Calculated properties

compound  symmetry  system  method  remark  result  experimental value
(0001)-oriented hcp lanthanum metal surface  P63/mmc  6.0 Å thick film  PBEsol  -  work function 3.39 eV  La (α, hexagonal, P63/mmc): work function 3.5 eV
GaAl3B2N6  Cm  zinc on the aluminum site (site 3 of 3), substitution level 1/9  PET-OMat-S+D3(BJ) (machine-learned potential)  -  substitution energy 3.78 eV  -
CdI2  R3m  sheet, 2 layers  HSE06+D3(BJ)  -  electron affinity 3.64 eV  -
In2Ga2AlAs3P2  Cm  -  SevenNet-l3i5 (machine-learned potential)  -  bulk modulus 59 GPa  -
Al4B4N7As  Pm  -  r2SCAN  -  density of states within about 0.4 eV of the Fermi level 0.047 states/eV per atom  -
HfPtS4  P2/m  two-dimensional crystal, layer count 2  PBE+D3(BJ)  -  ionization energy 6.10 eV  -
Bi2Sb2Se3Te3  Pm  -  PET-OMat-S+D3(BJ) (machine-learned potential)  -  formation energy -0.23 eV/atom  -
WSTe  -  two-dimensional crystal  PBE  -  lattice constant a 3.366 Å; mean distance to the nearest neighbour 2.538 Å; height between the outermost atoms 3.394 Å; mean distance from W to its 6 nearest neighbours 2.585 Å  -
AsVO4  Cmcm  -  LDA  -  net magnetic moment 0.33 μB/atom  -
PtSSe  P3m1  chlorine on the selenium site (site 3 of 4), substitution level 1/12  r2SCAN+rVV10  doubtful: the average over energy may be far from the value at the Fermi level itself, and can even change the other way  density of states within about 0.4 eV of the Fermi level 0.192 states/eV per atom  -
MnRu3  P63/mmc  -  PBEsol  -  density of states within about 0.4 eV of the Fermi level 0.917 states/eV per atom  -
ZrO2 (zirconium(IV) oxide)  P42/nmc  (100) face, 7.2 Å thick film  vdW-DF  -  surface energy 1.07 J/m2  ZrO2 (tetragonal, P42/nmc): mean surface energy 0.9 J/m² (nanostructure, surface enthalpy, nanocrystalline samples, area from XRD crystallite size, oxide melt solution calorimetry)
SnBiSbTe4  R3m  -  SCAN  doubtful: the gap is so narrow that the bands may be inverted  mean electron effective mass 0.12 m_e  -
Ta4As3P  C2  -  PET-OMAD-S (machine-learned potential)  -  bulk modulus 186 GPa  -
AlCu  R-3m  (10-10) surface, 5.6 Å film  AM05  -  work function 4.22 eV  -
NbMoN2  P-6m2  (11-20) surface, 4.3 Å film  r2SCAN  -  density of states within about 0.2 eV of the Fermi level 0.546 states/eV per atom  -
SbScSeTe2  R3m  two-dimensional crystal, 1L  PBE+D3(BJ)  -  theoretical band gap 0.85 eV  -
(10-10)-oriented Pb3SeTe2 surface  P-3m1  7.9 Å thick film  PET-OMat-S (machine-learned potential)  -  surface energy 0.30 J/m2  -
CdZn5S6  P3m1  -  PBEsol  -  lattice constant a 3.833 Å; lattice constant c 18.96 Å  -
In2GaAs3  -  thin (11-20)-oriented layer, ~11 Å thick ({110} of the parent cubic lattice), outermost As replaced by Sb  HSE06@PBE  -  theoretical band gap 1.10 eV  -
Ca2ZrTiO6  C2/m  -  r2SCAN  -  volume 12.2 Å³/atom  -
(100)-oriented GaAlN2 surface  Pmn21  7.9 Å thick film  HSE06@PBE  -  electron affinity 3.11 eV  -
AuCrO2  R-3m  neutral vacancy on the oxygen sublattice, 28-atom cell, chemical potentials of the pure elements  PBE  doubtful  formation energy 3.25 eV  -
GeTiO4  P-421m  (100) surface, 9.1 Å film  LDA  -  ionization energy 8.15 eV  -